Calculations on a Liᵢ-Ca_Ga pair in gallium nitride (charge 0, atom: Ca with 4 N at 2.22 to 2.24 Å, part of the defect) with HSE06 ΔSCF on r²SCAN geometries (remark: such values missed their lab check, which had only other elements) yield a Ca 2p BE shift referenced to the calcium-on-gallium defect with charge -1 of 0.42 eV.